Computed values

With r2SCAN+SOC, we obtain for cubic Sc4Sb3Se (space group Pm-3m) a formation energy per atom of -1.31 eV/atom.

With RPA@r2SCAN, we obtain for monoclinic InB4N3P2 (space group Cm) (remark: doubtful: it includes the strain energy of another functional's geometry) a formation energy per atom of -0.30 eV/atom.

With LDA, we obtain for Fe3Cu (space group P63/mmc) a magnetization M of 1.63 μB per atom.

With PBEsol, we obtain for NaInSe2 (space group I-42d) (on the lattice of NaGaSe2) a softest optical mode frequency at q = 0 (negative if unstable) of 30.26 cm-1, a mean electronic dielectric constant ε∞ of 5.748 and a mean long-wavelength refractive index of 2.397.

Calculations on tetragonal magnesium lead selenide Mg2PbSe4 (space group I-42m) with HSE06 yield a Debye characteristic temperature from elastic data of 172.2 K.

Calculations on rhombohedral InAl3AsBi3 (space group R3m) with PBEsol yield an elastic tensor component C33 of 86.98 GPa, an elastic tensor component C44 of 19.08 GPa, a Poisson's ratio νH in the Hill approximation of 0.302, a polycrystalline longitudinal sound velocity of 3.473 km s⁻¹, an aggregate shear-wave velocity VS of 1.850 km s⁻¹ and a Debye characteristic temperature from elastic data of 196.1 K.

Calculations on Ti3S2Se4 (space group P3m1) (on the lattice of Zr3S2Se4) with r2SCAN+rVV10 yield a calculated direct band gap of 0.272 eV.

Calculations on tetragonal In2Al2AsP3 (space group P-4m2) with r2SCAN yield a Debye characteristic temperature from elastic data of 370.8 K.

With HSE06, we obtain for La3Sb2Te (space group P-3m1) a softest optical mode frequency at q = 0 (negative if unstable) of 68.26 cm-1.

With PET-OMAD-S (machine-learned potential), we obtain for trigonal GaAl3N3As (space group P3m1) (under biaxial strain of -2.4% in the (0001) plane, other dimensions fixed) an elastic strain energy of 13.11 meV atom⁻¹ and a mean in-plane normal stress in the tension-positive convention of -6.595 GPa.

Calculations on SrMgTe2 (space group R-3m) with LDA yield a compression modulus of 46 GPa.

Calculations on wurtzite BeS ((0001) in-plane biaxial strain of +2%) with r2SCAN yield a calculated direct band gap of 5.403 eV.

Calculations on La4SnS3 (space group I4/mmm) with PET-OMat-S (machine-learned potential) yield a compression modulus of 66 GPa.

With r2SCAN+rVV10, we obtain for tetragonal Nb-V-Al compound Nb3V3Al2 (space group I4mm) a volume per atom of 15.6 Å³/atom.

Calculations on LaAuSe2 (space group C2/m) (-3% biaxial strain in the (001) plane) with r2SCAN yield a calculated energy gap of 1.15 eV.

Calculations on Cu3Cd (space group Pm-3m) with optB88-vdW yield an average DOS within approximately ±0.2 eV of the Fermi level of 0.290 states/eV per atom.